Computed values

crystal & system & functional & remark & std. dev. of formation energy over sites, q = +1 [eV] \\
\hline
F_O in a-InGaZnO$_4$ (cooling rate 3 K/ps) & E$_F$ at the CBM, chemical potentials referenced to ½F$_2$ and ½O$_2$ & DD-PBE0 & a learned potential made the glass; not checked against measurements; some sites trap no further electrons & 0.41 \\